Computed values

## Sc5Bi4Te (I4/m), (110) surface, 13.2 Å film
DFT-PBEsol results
work function: 3.97 eV

## La3Ru2Cu4 (C2/m), (010) surface, 6.3 Å film
hybrid DFT (HSE06) results
work function: 3.30 eV

## W2Ga2Al7 (C2/m), (010) surface, 12.2 Å film
DFT-PBEsol results
work function: 4.06 eV

## Ir₄Ni (I4/m), (100) face, 14.9 Å slab
vdW-DF3-opt2 results
work function: 5.30 eV

## IrCoGe₂ (Fm3̄m), (110) face, 8.5 Å slab
DFT-PBEsol results
work function: 4.77 eV

## BaGa₃Al (I4mm), (100) face, 9.1 Å slab
WC results
work function: 3.50 eV

## RhAs (Pnma), (100) face, 5.6 Å slab
DFT (r2SCAN) results
work function: 5.01 eV

## Ni₄Zn₃Ge (I4/mmm), (100) face, 9.6 Å slab
hybrid DFT (HSE06) results
work function: 4.62 eV

## ZrAgAl, (001) film, about 11 Å thick (on the ordered crystal's own axes), with Hg for the outermost Ag
DFT-PBEsol results
work function: 4.35 eV

## Ti₃IrO (Cmcm), (110) face, 8.6 Å slab
DFT-PBEsol results
remark: doubtful: the cells may differ in a second way, such as a distortion that only some of them made, so their differences needn't come from the stated change
work function: 3.17 eV

## BaAuSn (P6̄m2), (112̄0) face, 9.8 Å slab
WC results
work function: 3.10 eV

## SrMg₂Ag, film with its surfaces parallel to the (001) planes, ≈13 Å thick, Mg → Cd substitution at the outermost Mg sites
DFT (r2SCAN) results
work function: 3.60 eV

## Sc₂InSe (P6₃/mmc), (112̄0) face, 3.6 Å slab
DFT (r2SCAN) results
work function: 3.69 eV

## LaNiRuGe2 (I-4m2), (100) surface, 10.2 Å film
DFT (LDA) results
work function: 3.91 eV

## Mn₃Ni (P6₃/mmc), (0001) face, 3.9 Å slab
DFT-PBEsol results
work function: 5.20 eV

## Pd3Bi (Pmma), (100) surface, 7.0 Å film
hybrid DFT (HSE06) results
work function: 4.62 eV

## Pt₂Se₃Te (Pm), 2D slab, 3L
r2SCAN-L results
remark: doubtful
work function: 4.30 eV

## Zr₂IrP (P2₁/m), (001) face, 21.2 Å slab
hybrid DFT (HSE06) results
work function: 2.21 eV

## V3P (I-4), (100) surface, 11.6 Å film
DFT (r2SCAN) results
work function: 3.51 eV

## Mg4Au3As (R-3m), (10-10) surface, 6.7 Å film
hybrid DFT (HSE06) results
work function: 3.96 eV

## CrRh2 (P63/mmc), (10-10) surface, 6.9 Å film
DFT-PBEsol results
remark: doubtful
work function: 4.69 eV

## Co₃AgCu₃ (R3m), (112̄0) face, 6.4 Å slab
MS-PBEl results
work function: 4.23 eV

## Nb₅Mo₄ (I4/mmm), (110) face, 13.6 Å slab
DFT (r2SCAN) results
work function: 4.54 eV

## Rh₂Ni₃ (Immm), (001) face, 19.2 Å slab
WC results
work function: 4.45 eV